Calculated properties

orthorhombic GdHo2AlO6 [#36] / PBE+U / atomic volume: 13.4 A^3/atom
orthorhombic AlBN2 [#51] / LDA / orientationally averaged effective hole mass (harmonic average): 1.766 m0